First-principles data

| Crystal | Space group | Case | Method | Remark | Result |
|---|---|---|---|---|---|
| Ca3AsBr3 | Pm-3m | - | r2SCAN+rVV10 | - | net magnetic moment μ 0.00 μ_B/atom |
| HfSr2SiO6 | Fm-3m | - | r2SCAN+rVV10 | - | E_ST(h⁺) 0.23 eV; self-trapped hole (STH) level above E_v 1.21 eV |
| crystal of germanium grown at 900 °C with gallium impurities at a density of 10^20.3 cm⁻³ | - | - | HSE (25% exact exchange in Si, 33% in Ge) | - | acceptor ionization energy E_A 0.00983 eV |
| PtRhY2 | Fm-3m | (111) slab | DFT-r2SCAN | - | work function φ 3.24 eV |
| HfS2Cl2 | P-1 | - | HSE06+D3 | - | volume 22.5 A^3/atom |
| 10 um, 1E16/cm3 doped 2H-C drift region | - | - | VASP (mBJ) | an upper limit | log10 of the tunneling current density at breakdown -20 A/cm² |
| zircon-type VSmO4 | - | - | DFT-r2SCAN | 4f levels left out | calculated direct band gap 3.36 eV |
| GaSb grown at 700 °C (anion share 1) with Zn at a doping level of 10^18 cm⁻³ | - | - | VASP (PBEsol) | - | log10 of the p-type carrier density in 1/cm³ 19.17; log10 of the compensating charge concentration in cm⁻³ 14.47; chemical potential excess over saturation -1.12 eV |
| HfO2: polar orthorhombic HfO2 with 1 O, 1 Y and 2 H added, and 1 Hf removed, in charge state +1, structure 3b2c73 | - | - | Our DFT code (PBEsol) | - | energy relative to the starting structure -0.38 eV |
| Pd3Rh/Pt(111) under −1.5% strain | - | - | Our DFT code (PBE) | - | normalized first moment of the d-projected DOS -2.00 eV |
| Sr3Al2Sn2 | Immm | - | DFT-PBE | - | theoretical density 4.09 g cm⁻³; energy above the convex hull of competing phases -10 meV atom⁻¹; cohesion energy 3.09 eV per atom; electronic DOS g(E_F) 0.30 per eV per atom |
| Pt3YB | P4mm | - | DFT-r2SCAN | - | theoretical density 14.39 g cm⁻³; cohesion energy 6.46 eV per atom; electronic DOS g(E_F) 0.16 per eV per atom |
| Si: silicon with 2 Pd and 1 H added, in charge state +1, structure 5cdf53 | - | - | Our DFT code (PBEsol) | - | energy relative to the starting structure -0.42 eV |
| B19 MoIr | Pmma | (011) surface | DFT-PBE | - | work function φ 4.62 eV |
| GaAs doped with beryllium (10^20.3 atoms/cm³) and tellurium (10^18.2 atoms/cm³) and grown in 10^0 bar of hydrogen at 600 °C and anion share 0.55 | - | - | VASP (PBEsol) | - | log10 of the p-type carrier density in 1/cm³ 20.30; decimal logarithm of the solubility in atoms per cubic centimetre 20.54; chemical potential excess over saturation -0.130 eV |
| Ga4Mo2Dy | I4/mmm | - | DFT-r2SCAN | - | volume 16.7 A^3/atom |
| ilmenite-type ZnGeO3 | R-3 | - | DFT-r2SCAN | - | theoretical density 6.26 g cm⁻³; energy above the convex hull of competing phases 10 meV atom⁻¹; cohesion energy 4.53 eV per atom |
| GaP doped to 10^17.35 cm⁻³ with magnesium, grown at 900 °C in 10^−1 bar of hydrogen with the anion chemical potential a fraction 0.4 of the way from the anion-poor to the anion-rich limit, and subsequently annealed at 550 °C | - | - | HSE (33% exact exchange) defect energies in mass action | - | log10 of the p-type carrier density in 1/cm³ 17.31 |
| PtPdCs4C4 | P-3m1 | - | r2SCAN+rVV10 | - | theoretical density 5.13 g cm⁻³; energy above the convex hull of competing phases 0 meV atom⁻¹; cohesion energy 4.56 eV per atom |
| CdTh(AsO4)2 | I-4m2 | - | DFT-HSE06 | - | calculated bandgap energy 5.14 eV |
| AlGa2Zr | I-4m2 | - | DFT-r2SCAN | - | net magnetic moment μ 0.00 μ_B/atom |
| InLi3K2S4 | P4_222 | Li_i | DFT-PBEsol | - | Li binding energy (one added atom) -0.64 eV; voltage on addition of one Li atom -0.64 V |
| Zr5CuSn3 | P63/mcm | (10-12) surface | DFT-r2SCAN | - | work function φ 4.01 eV |
| Li2CdCl4 | R-3m | (0001) surface | band alignment in G0W0 (on r2SCAN's bands) | - | ionization energy (G0W0) 9.74 eV; one-shot GW electron affinity at the most stable facet 4.00 eV |